## LaCoInGaBi (space group P1, No. 1)
HSE results
density of states within about 0.4 eV of the Fermi energy: 0.261 states/eV per atom